formula  case  theory  remark  segregation energy at the most stable site, relative to a substitutional site in bulk Rh (negative = favorable segregation) [eV]
P segregated at the Σ3 (111)[1-10] symmetric tilt grain boundary in fcc Rh  1 solute atom per 0.75 nm²  RPBE  the same calculation in r2SCAN missed its lab check  -0.07